Computed values

Zr₂BTe in P6₃/mmc, no. 194, (112̄0) face, 7.2 Å film by PET-MAD-S 1.6 (machine-learned potential) → surface energy 1.86 J/m²
FeSO₄ in Pnma, no. 62, Ga_Fe center, 1 in 8 by DFT (r2SCAN) → cell length a 8.691 Å, unit-cell edge length b 6.766 Å, c lattice constant 4.791 Å, doped-site bond distance d_avg, averaged over the 6 nearest neighbours 2.005 Å, change in average atomic volume -0.610 %
MgCu₃Zn₉ in P1̄, no. 2, neutral V_Zn center (12-fold site), 26-atom cell by HSEsol → mean density of states in a window of roughly ±0.4 eV centred on E_F 0.191 states/eV per atom
Ba₂Ru₇O₁₈ in P1̄, no. 2 by DFT (PBEsol) (remark: doubtful) → ΔH_f -1.41 eV atom⁻¹
PdAu₁₂In₆ in R3̄, no. 148, (0001) face, 8.0 Å film by DFT (r2SCAN) → work function φ 4.54 eV
VO in P4/nmm, neutral H interstitial, 32-atom cell by DFT (r2SCAN) (remark: doubtful: the cells may differ in a second way, such as a distortion that only some of them made, so their differences needn't come from the stated change) → mean density of states in a window of roughly ±0.4 eV centred on E_F 0.302 states/eV per atom
AuAg₃ in Cmcm, no. 63, (001) face, 9.4 Å film by DFT (r2SCAN) (remark: doubtful: the k-mesh, or the interpolation on it, may be too coarse) → work function φ 4.45 eV
Pt₂Pd₄B in Fddd, no. 70, neutral V_B center, 28-atom cell, from the pure elements by r2SCAN+SOC (remark: doubtful: it includes the strain energy of another functional's geometry) → formation energy E_f 1.37 eV